DFT results

When a Mn_I× center in Mn₂GeI₆ [#162] (27-atom cell) is calculated with r2SCAN (remark: not the ground state), the calculated widest band gap in the vicinity of the Fermi level is 1.332 eV and the calculated highest occupied to lowest unoccupied eigenvalue gap is 1.332 eV. When a Sb_As center in InB₂P₂As [#156] (1 in 4) is calculated with PET-OMAD-S (machine-learned potential), the substitution energy E_sub is 0.7 eV. When Ru₂Co₄PtGeSi₄ [#107] is calculated with r2SCAN (remark: doubtful: it includes the strain energy of another functional's geometry), the E_f is -0.3 eV/atom. We ran HSE06 on the (001) face of Ir₂Ni₈Zn [#12] (10.9 Å film) and found that its E_vac − E_F is 4.5 eV. We ran r²SCAN+rVV10 on a Ba_K center in CsKCdPb [#40] (25% Ba) (remark: doubtful) and found that its net spin magnetisation per cell is 0.407 Bohr magnetons and its maximum site-projected spin moment is 0.033 Bohr magnetons. When the (100) face of Sc₅GeTe₅ [#12] (6.0 Å film) is calculated with LDA, the E_vac − E_F is 4.3 eV. We ran OFR2 on Sc substituting for Co in Co2B [I4/mcm] (1 in 16) and found that its DOS near E_F (about ±0.4 eV) is 0.837 states/eV per atom, its spin polarization near the Fermi level is -47.76 %, its net spin magnetisation per cell is 14.68 Bohr magnetons and its maximum site-projected spin moment is 1.420 Bohr magnetons. When the (010) face of Ti₂CoNiSi₂ [#26] (20.7 Å film) is calculated with r²SCAN+rVV10, the specific surface energy is 3.0 J m⁻².